DFT results

Q: What does r2SCAN+rVV10 give for reconstructed hydroxylated hexagonal La2O3(0001) with OH groups after adsorption of 0.8 HF/nm² (1.20 nm^2 surface supercell) (remark: a rebuilt layer, which a real surface needn't reach; from a provisional projection)?
A: The average O-La back-bond ICOHP before surface modification (bonds that stay intact, surface O that receives 1 added H) is -4.83 eV and the final-state average ICOHP of the unbroken back bonds to La of surface O atoms having 1 added H neighbors is -2.73 eV.